Calculated properties

DFT-PBE run on CsBiSe2 (R-3m) finished: formation energy per atom = -0.78 eV atom⁻¹
a test of r²SCAN+rVV10's magnetic order (no splitting calculated) run on CuCl₂ (copper(II) chloride) (I4₁/a) finished: mean altermagnetic spin-splitting energy calculated with the HSE06 hybrid functional = 0.000 eV
r²SCAN+U run on chromium vanadium oxide (Cr₂V₃O₆) (C2/m) finished: largest site-resolved magnetic moment = 2.39 Bohr magnetons, energy by which FM order is favored over the best competing order = -225.5 meV per magnetic atom
DD-r²SCANH run on Ca₅B₃O₉F (Cm) finished: DD-r2SCANH minimum direct gap minus fundamental gap = 0.00 eV
r²SCAN+U run on strontium cobalt oxide (Sr₃Co₂O₆) (Imm2) finished: density ρ = 5.29 g/cm³, energy relative to the most stable decomposition products = 8 meV atom⁻¹
r²SCAN+rVV10 run on Cd₂RaI₄F₂ (R3̄m) finished: density ρ = 5.80 g/cm³, energy relative to the most stable decomposition products = 73 meV atom⁻¹, cohesive energy Ec = 3.09 eV atom⁻¹
DFT-r2SCAN run on LuMnN2 (I-42d) finished: density ρ = 8.78 g/cm³, energy relative to the most stable decomposition products = 278 meV atom⁻¹, cohesive energy Ec = 5.33 eV atom⁻¹
DFT-r2SCAN run on Li₇Ir₂ intermetallic (P3̄m1) finished: formation energy per atom = 0.03 eV atom⁻¹
DFT-HSE06 run on ordered Sr₀.₈Ca₀.₂O (I4/m) finished: formation energy per atom = -2.79 eV atom⁻¹
DFT-r2SCAN run on MgPd2Ga (Fm-3m) finished: formation energy per atom = -0.71 eV atom⁻¹
r²SCAN+rVV10 run on Ca3SnN (Pm-3m) finished: volume = 23.1 Å³ per atom
DFT-r2SCAN run on Tm₂Cu₃Be intermetallic (P6₃/mmc) finished: density ρ = 9.55 g/cm³, energy relative to the most stable decomposition products = 75 meV atom⁻¹, D(EF) = 0.56 per eV per atom
DFT-HSE06 run on elpasolite cesium sodium lanthanum chloride (Fm3̄m) finished: theoretical smallest direct gap = 6.52 eV
DFT-r2SCAN run on RbFe2Cl2F5 (I4/mmm) finished: formation energy per atom = -2.29 eV atom⁻¹
DFT-r2SCAN run on LaAuPb (P63mc) finished: density ρ = 11.00 g/cm³, energy relative to the most stable decomposition products = 39 meV atom⁻¹, cohesive energy Ec = 4.23 eV atom⁻¹, D(EF) = 0.06 per eV per atom
DFT-PBE run on ZrCoSi (Pnma) finished: density ρ = 6.66 g/cm³, energy relative to the most stable decomposition products = -50 meV atom⁻¹, cohesive energy Ec = 6.13 eV atom⁻¹, D(EF) = 0.74 per eV per atom
DFT-r2SCAN run on Rb₂C₂O₅ (P1̄) finished: net magnetization = 0.00 μ_B/atom
r²SCAN+rVV10 run on BaZrSe₃ (barium zirconium selenide) (R3̄) finished: density ρ = 5.13 g/cm³, energy relative to the most stable decomposition products = 96 meV atom⁻¹, cohesive energy Ec = 5.13 eV atom⁻¹
r²SCAN+U run on iron tin fluoride (FeSnF₈) (C2/m) finished: density ρ = 4.29 g/cm³
DFT-PBEsol run on RhLiSiO₄ (P4₁22) finished: density ρ = 5.01 g/cm³
r²SCAN+rVV10 run on Ni2VO4 (P2/m) finished: net magnetization = 0.71 μ_B/atom
DFT-r2SCAN run on M-type lutetium tantalate (C2/c) finished: shear modulus = 80 GPa, Young's modulus E = 207 GPa
DFT-r2SCAN run on Sc4Ru3Cu4Zn7 (P4/mmm) finished: volume = 14.7 Å³ per atom
DFT-r2SCAN run on calcium ruthenium boride (Ca₄Ru₈B₇) (Pm), treated as non-magnetic finished: density ρ = 6.68 g/cm³, cohesive energy Ec = 5.67 eV atom⁻¹, D(EF) = 0.39 per eV per atom